Calculations on ZrO2 in the antipolar Pbca structure with a cation-site Ti doping level of 18.8% (zero stress, one Zr26Ti6O64 special quasirandom structure (SQS)) with r2SCAN+rVV10 yield a unit-cell volume per cation site of 32.54 Å³.